When Ba2RuPtGa6 (space group R-3m) is calculated with r²SCAN, the per-atom electron population of the occupied Ba(5p) states is 5.9, the centre of gravity of the occupied Ba 5p states with respect to the Fermi energy is -13.95 eV, the per-atom electron population of the occupied Ru(4d) states is 7.6, the centre of gravity of the occupied Ru 4d states with respect to the Fermi energy is -2.56 eV, the per-atom electron population of the occupied Pt(5d) states is 9.0 and the centre of gravity of the occupied Pt 5d states with respect to the Fermi energy is -3.92 eV.
We ran r²SCAN on Rh<sub>4</sub>Zn<sub>3</sub>Sn (space group R-3m) and found that its stiffness matrix element C<sub>11</sub> is 318 GPa, its stiffness matrix element C<sub>12</sub> is 138 GPa, its stiffness matrix element C<sub>13</sub> is 124 GPa, its stiffness matrix element C<sub>33</sub> is 322 GPa, its stiffness matrix element C<sub>44</sub> is 73.7 GPa and its stiffness matrix element C<sub>14</sub> is -20.0 GPa.
When La<sub>3</sub>Sn (space group I4/mmm) is calculated with r²SCAN, the DOS at E<sub>F</sub> with SOC is 1.06 per eV per atom.
We ran r²SCAN on Cu<sub>6</sub>Al<sub>5</sub> (space group Cmmm) and found that its Cu-3d N(E<sub>F</sub>) per eV per Cu atom is 0.061 and its Al-3p N(E<sub>F</sub>) per eV per Al atom is 0.24.